Simulation summary

Within evGW@r2SCAN, ScGaAlN$_3$ (space group No. 44) (at 2.5 GPa) is found to have a computed direct band gap of 4.040 eV.
Within DFT (LDA), χ-WCo$_3$ is found to have a net magnetic moment μ of 0.1 μ_B/atom.
Co$_2$AgAl (space group No. 156) (ε_[1-100] = +2%, uniaxial) was studied in DFT-r2SCAN, where its wavenumber of the lowest-lying optical phonon at the Brillouin zone centre (negative if imaginary) equals 66.68 1/cm.
Within MACE-MPA-0 (machine-learned potential), LaYMn$_2$Rh$_2$P$_4$ (space group No. 21) is found to have a bulk modulus K of 112 GPa.
Within DFT-r2SCAN, TiAg$_2$ (space group No. 129) is found to have a formation enthalpy of 0.0 eV/atom.
Within DFT-r2SCAN, CdPt5P (space group P4/mmm) is found to have a N(E) within ~0.2 eV of E$_F$ of 0.398 states/eV per atom.
Within DFT (LDA), Hf2Ru (space group P4/mmm) is found to have an atomic volume of 17 A^3/atom.
Within AM05, Au$_2$In$_2$BiSb (space group No. 160) is found to have a computed band gap of 0.0 eV.
tetragonal Ag$_2$BeGeS$_4$ (space group I$\bar{4}$, #82) (+1.12% shear, axes [110] and [001]) was studied in mBEEF, where its energy relative to the unstrained structure equals 0.193 meV per atom and its shear stress component equals 0.293 GPa.
Within DFT-PBEsol, Ni$_8$SnGe (space group No. 12) is found to have an atomic volume of 13 A^3/atom.
CsRbHg$_2$Bi$_2$ (space group No. 99) was studied in DFT-r2SCAN (remark: without LO-TO splitting), where its highest optical phonon frequency at Γ equals 84 1/cm.
Within optB88-vdW, La$_3$As$_2$P (space group No. 164) is found to have an atomic volume of 29 A^3/atom.